formula  symmetry  case  functional  remark  result
one aluminum atom on free-standing graphene with a six-atom hole (one ring) whose 6 rim atoms are replaced by nitrogen  -  -  HSE06+rVV10 on r²SCAN+rVV10 geometries  the same calculation in r2SCAN+rVV10 missed its lab check  binding energy (at its deepest site, against the free atom, positive if bound) 4.21 eV; energy relative to an adatom on the pristine sheet (at its deepest site) -3.08 eV
one Ni adatom on free-standing monolayer 1H-MoS2 with two S vacancies, one per face at the closest possible separation, under 4% biaxial tensile strain  -  -  r²SCAN+rVV10  this method missed its lab check  binding energy (at its deepest site, against the free atom, positive if bound) 4.31 eV; energy relative to the free atom (at the transition state for passing through) -3.96 eV; energy relative to bulk Ni (at its deepest site) 0.54 eV; energy relative to bulk Ni (at the transition state for passing through) 0.89 eV; energy relative to an adatom on the pristine sheet (at its deepest site) -0.87 eV; energy relative to an adatom on the pristine sheet (at the transition state for passing through) -0.52 eV
one Cs atom on free-standing monolayer 1H-MoS2 with O in place of one S of the upper face  -  -  RPBE on r²SCAN+rVV10 geometries  the same calculation in r2SCAN+rVV10 missed its lab check  binding energy (at its deepest site, against the free atom, positive if bound) 1.74 eV; energy relative to the free atom (at the transition state for passing through) 11.91 eV; energy relative to an adatom on the pristine sheet (at its deepest site) -0.36 eV; energy relative to an adatom on the pristine sheet (at the transition state for passing through) 13.29 eV
one K atom on free-standing single-layer h-BN with a tetravacancy (one N and its three neighbours) having 6 H-terminated rim atoms, one H each  -  -  HSE06+rVV10 on r²SCAN+rVV10 geometries  the same calculation in r2SCAN+rVV10 missed its lab check  binding energy (at its deepest site, against the free atom, positive if bound) 0.25 eV; energy relative to the free atom (at the transition state for passing through) 1.49 eV; energy relative to an adatom on the pristine sheet (at its deepest site) -0.06 eV; energy relative to an adatom on the pristine sheet (at the transition state for passing through) 1.68 eV
one V atom on free-standing monolayer 1H-MoS2 with a 21.8° tilt boundary of pentagons and heptagons, with Mo-Mo bonds  -  -  HSE06+rVV10 on r²SCAN+rVV10 geometries  the same calculation in r2SCAN+rVV10 missed its lab check  binding energy (at its deepest site, against the free atom, positive if bound) 4.98 eV; energy relative to the free atom (at the transition state for passing through) -4.13 eV; energy relative to an adatom on the pristine sheet (at its deepest site) -2.97 eV; energy relative to an adatom on the pristine sheet (at the transition state for passing through) -2.13 eV
one Al atom on free-standing monolayer 1H-WSe2 with O in place of one Se of the upper face  -  -  r²SCAN+rVV10  this method missed its lab check  binding energy (at its deepest site, against the free atom, positive if bound) 1.80 eV; energy relative to the free atom (at the transition state for passing through) 1.29 eV; energy relative to bulk Al (at its deepest site) 1.94 eV; energy relative to bulk Al (at the transition state for passing through) 5.02 eV; energy relative to an adatom on the pristine sheet (at its deepest site) -0.84 eV; energy relative to an adatom on the pristine sheet (at the transition state for passing through) 2.24 eV
single Sr adatom on a free-standing pristine 1H-MoTe2 monolayer  -  -  rev-vdW-DF2 on r²SCAN+rVV10 geometries  the same calculation in r2SCAN+rVV10 missed its lab check  binding energy (at its deepest site, against the free atom, positive if bound) 0.93 eV; energy relative to the free atom (at the transition state for passing through) 2.06 eV
Cu  #225  Mn_Cu + H_i defect complex, 108-site cell, d_pair = 1.93 Å, 4 host neighbors in common, CN(H–Cu) = 5  PBEsol on rescaled r²SCAN geometries  not checked against measurements  binding energy (positive if they attract) 0.050 eV
Cr single atom + V_Te(top) in free-standing 1H-MoTe2 monolayer  -  -  HSE06+rVV10 on r²SCAN+rVV10 geometries  the same calculation in r2SCAN+rVV10 missed its lab check  binding energy (at its deepest site, against the free atom, positive if bound) 3.23 eV; energy relative to the free atom (at the transition state for passing through) -0.17 eV; energy relative to an adatom on the pristine sheet (at its deepest site) -2.12 eV; energy relative to an adatom on the pristine sheet (at the transition state for passing through) 0.94 eV
one Fe atom on free-standing single-layer 1H-MoS2 with 3 vacant S columns around one ring  -  -  rev-vdW-DF2 on r²SCAN+rVV10 geometries  the same calculation in r2SCAN+rVV10 missed its lab check  binding energy (at its deepest site, against the free atom, positive if bound) 4.93 eV; energy relative to the free atom (at the transition state for passing through) -4.02 eV; energy relative to an adatom on the pristine sheet (at its deepest site) -2.64 eV; energy relative to an adatom on the pristine sheet (at the transition state for passing through) -1.74 eV
one Ti adatom on free-standing monolayer 1H-MoS2 with two S vacancies, one per face at the closest possible separation, under 6% biaxial tensile strain  -  -  rev-vdW-DF2 on r²SCAN+rVV10 geometries  the same calculation in r2SCAN+rVV10 missed its lab check  binding energy (at its deepest site, against the free atom, positive if bound) 5.70 eV; energy relative to an adatom on the pristine sheet (at its deepest site) -2.39 eV
single Al atom on free-standing ML 1H-MoTe2 with one empty Te column  -  -  HSE06+rVV10 on r²SCAN+rVV10 geometries  the same calculation in r2SCAN+rVV10 missed its lab check  binding energy (at its deepest site, against the free atom, positive if bound) 4.31 eV; energy relative to an adatom on the pristine sheet (at its deepest site) -2.56 eV
single Li atom on suspended single-layer 1T-ZrS2 with one V_S in the top face  -  -  r²SCAN+rVV10  this method missed its lab check  binding energy (at its deepest site, against the free atom, positive if bound) 2.99 eV; energy relative to the free atom (at the transition state for passing through) -0.78 eV; energy relative to bulk Li (at its deepest site) -1.37 eV; energy relative to bulk Li (at the transition state for passing through) 0.84 eV; energy relative to an adatom on the pristine sheet (at its deepest site) 0.08 eV; energy relative to an adatom on the pristine sheet (at the transition state for passing through) 2.29 eV
one Pt atom on a free-standing pristine PtS2 monolayer with the octahedral 1T structure  -  -  RPBE on r²SCAN+rVV10 geometries  the same calculation in r2SCAN+rVV10 missed its lab check  binding energy (at its deepest site, against the free atom, positive if bound) 2.52 eV; energy relative to the free atom (at the transition state for passing through) 0.66 eV
one Cr atom on a free-standing 1H-MoS2 sheet with an isolated Mo vacancy  -  -  HSE06+rVV10 on r²SCAN+rVV10 geometries  the same calculation in r2SCAN+rVV10 missed its lab check  binding energy (at its deepest site, against the free atom, positive if bound) 9.80 eV; energy relative to an adatom on the pristine sheet (at its deepest site) -8.59 eV
one Se atom on free-standing monolayer h-BN with a divacancy  -  -  rev-vdW-DF2 on r²SCAN+rVV10 geometries  barely checked against measurements  binding energy (at its deepest site, against the free atom, positive if bound) 5.67 eV; energy relative to an adatom on the pristine sheet (at its deepest site) -5.00 eV
one Ru atom on a free-standing 1H-MoTe2 sheet with an O impurity on one Te site of the upper surface  -  -  RPBE on r²SCAN+rVV10 geometries  the same calculation in r2SCAN+rVV10 missed its lab check  binding energy (at its deepest site, against the free atom, positive if bound) 3.36 eV; energy relative to the free atom (at the transition state for passing through) -1.86 eV; energy relative to an adatom on the pristine sheet (at its deepest site) -1.20 eV; energy relative to an adatom on the pristine sheet (at the transition state for passing through) 0.30 eV
one Ca atom on free-standing pristine monolayer 1H-TaS2  -  -  RPBE on rev-vdW-DF2 geometries  the same calculation in r2SCAN+rVV10 missed its lab check  binding energy (at its deepest site, against the free atom, positive if bound) 4.18 eV; energy relative to the free atom (at the transition state for passing through) 1.05 eV
one In atom on free-standing graphene with a 555-777 divacancy  -  -  rev-vdW-DF2 on r²SCAN+rVV10 geometries  the same calculation in r2SCAN+rVV10 missed its lab check  binding energy (at its deepest site, against the free atom, positive if bound) 2.19 eV; energy relative to the free atom (at the transition state for passing through) 5.21 eV; energy relative to an adatom on the pristine sheet (at its deepest site) -1.24 eV; energy relative to an adatom on the pristine sheet (at the transition state for passing through) 6.16 eV
Cu-Al compound CuAl2  #140  C_i-N_i defect pair, θ phase, 96-site supercell, C–N distance 4.95 Å, no common host neighbours, C coordinated by 4 Al and N by 4 Al  PBEsol on rescaled r²SCAN geometries  not checked against measurements; may not be converged with the k-mesh  binding energy (positive if they attract) 0.004 eV
one W atom on free-standing monolayer 1T-PtSe2 with one Pt vacancy  -  -  RPBE on r²SCAN+rVV10 geometries  the same calculation in r2SCAN+rVV10 missed its lab check; may not be converged; the atom pulls one of the sheet's from its place; a much deeper state that heals the lattice may be missing  binding energy (at its deepest site, against the free atom, positive if bound) 9.25 eV
one Ni atom on a free-standing 1H-MoSe2 sheet with an O impurity on one Se site of the upper surface  -  -  rev-vdW-DF2 on r²SCAN+rVV10 geometries  the same calculation in r2SCAN+rVV10 missed its lab check  binding energy (at its deepest site, against the free atom, positive if bound) 3.01 eV; energy relative to an adatom on the pristine sheet (at its deepest site) 0.00 eV
single Cu atom on freestanding 1T-SnS2 monolayer with two S vacancies at nearest sites on opposite faces  -  -  rev-vdW-DF2 on r²SCAN+rVV10 geometries  the same calculation in r2SCAN+rVV10 missed its lab check  binding energy (at its deepest site, against the free atom, positive if bound) 3.02 eV; energy relative to the free atom (at the transition state for passing through) -2.11 eV; energy relative to an adatom on the pristine sheet (at its deepest site) -0.16 eV; energy relative to an adatom on the pristine sheet (at the transition state for passing through) 0.75 eV
Nb single atom + V_S(top) in free-standing 1H-MoS2 monolayer  -  -  HSE06+rVV10 on r²SCAN+rVV10 geometries  the same calculation in r2SCAN+rVV10 missed its lab check  binding energy (at its deepest site, against the free atom, positive if bound) 5.82 eV; energy relative to the free atom (at the transition state for passing through) -1.54 eV; energy relative to an adatom on the pristine sheet (at its deepest site) -3.13 eV; energy relative to an adatom on the pristine sheet (at the transition state for passing through) 1.15 eV